amorphous InGaZnO4, O atom (neighbours Ga at 1.95 Å (which has 3 O), Ga at 1.96 Å (5 O), In at 2.06 Å (4 O); 2.37 Å from the defect) at an O vacancy (charge 0; the missing O was bonded to 2 In, 1 Ga and 1 Zn; nearest metals Ga at 1.4 Å, In at 2.0 Å, Zn at 2.5 Å, In at 2.7 Å and Zn at 3.2 Å) by r²SCAN (remark: not checked against measurements; a learned potential made the glass; with the core hole its sign may differ) -> initial-state O 1s binding-energy shift (relative to its element's mean in the defect-free film) 0.05 eV, initial-state O 1s binding-energy shift (relative to the same atom without the defect) -0.35 eV